TlNiO3 (Pnma), (100) facet, 5.3 Å thick film by r2SCAN -> surface energy 1.0 J/m2
HfGeO4 (P2_12_12), (010) facet, 10.0 Å thick film by HSE06 -> surface energy 1.2 J/m2
CoAl3 (P6_3/mmc), (0001) facet, 11.2 Å thick film by rVV10 (remark: doubtful: it includes the strain energy of another functional's geometry) -> surface energy 1.6 J/m2
CrCo (Pmma), (001) surface, 8.6 Å film by MACE-MPA-0 (machine-learned potential) -> surface energy 2.6 J/m2
NbW2Ge2Si4 (I4mm), (110) facet, 6.9 Å thick film by MACE-MPA-0 (machine-learned potential) -> surface energy 1.6 J/m2
BaCaSb (P4/nmm), (100) facet, 9.9 Å thick film by HSE06 (remark: doubtful: it includes the strain energy of another functional's geometry) -> surface energy 0.4 J/m2
VMnFeAl (F-43m), (110) facet, 6.0 Å thick film by PBEsol (remark: doubtful) -> surface energy 2.8 J/m2
AmOCl (P4/nmm), (101) surface, 10.2 Å film by PBEsol -> surface energy 0.9 J/m2
CdGeO3 (C2/c), (001) facet, 7.9 Å thick film by LDA (remark: doubtful: it includes the strain energy of another functional's geometry) -> surface energy 1.3 J/m2
CsClF6 (R-3m), (11-20) surface, 11.4 Å film by PBEsol+D3 (remark: doubtful: it includes the strain energy of another functional's geometry) -> surface energy 0.3 J/m2
Ca2Pd6Sb (C2/m), (100) facet, 9.5 Å thick film by PBEsol -> surface energy 1.2 J/m2
Hg3ZnSe2Te2 (R3m), (11-20) facet, 4.4 Å thick film by PBEsol -> surface energy 0.1 J/m2
Y3Sb2S (P-3m1), (10-10) facet, 7.2 Å thick film by r2SCAN -> surface energy 1.4 J/m2
ScGaO3 (C2/c), (001) facet, 7.9 Å thick film by HISS (remark: doubtful: it includes the strain energy of another functional's geometry) -> surface energy 1.5 J/m2
Mg8Pd2Sn3 (Cmmm), (100) surface, 13.0 Å film by r2SCAN+rVV10 (remark: doubtful: it includes the strain energy of another functional's geometry) -> surface energy 0.7 J/m2
Tl2Pb2Se3 (C2/m), (110) surface, 12.4 Å film by PBEsol -> surface energy 0.3 J/m2